Co3Ba on amorphous ZrO2
functional: r2SCAN
remark: a learned potential made the glass
Φ_m of the separated electrode: 2.398 eV
work of separation W_sep without relaxation: 2.049 J/m²

crystalline Pd3Ir on amorphous HfSiO4
functional: r2SCAN
remark: a learned potential made the glass
Φ_m of the separated electrode: 5.184 eV
work of separation W_sep without relaxation: 0.722 J/m²